Calculated properties

Within HSE06 hybrid DFT, AgHg2AlO4 (silver mercury aluminum oxide) (I-42m) (remark: doubtful) is found to have a calculated Eg (direct) of 0.800 eV.
Within GGA-PBEsol, ScAlCO (P63mc) (+1.6% strain applied along the [1-100] axis) is found to have a calculated Eg (direct) of 2.236 eV.
Within AM05, TiNH (F-43m) is found to have a calculated Eg (direct) of 0.421 eV.
CuAu-ordered GaAlN2 (at 6 GPa) was studied in DD-r2SCANH, where its calculated Eg (direct) equals 5.043 eV.